First-principles data

Task: estimate the r2SCAN result for Gd₅Sn₃ (space group P6₃/mcm).
Answer: nearest-neighbour bond length d(Gd–Sn) 3.10 Å and shortest Gd–Gd bond length 3.28 Å

Q: What does r2SCAN+rVV10 give for RaBi₂O₄ (space group C2/m)?
A: The nearest-neighbour bond length d(Bi–O) is 2.02 Å and the nearest-neighbour bond length d(Ra–O) is 2.72 Å.